DFT results

Calculations on the (111) surface of Mg3Ni20B6 in Fm-3m with r²SCAN yield an adsorption energy of whole CO in r2SCAN of -2.25 eV.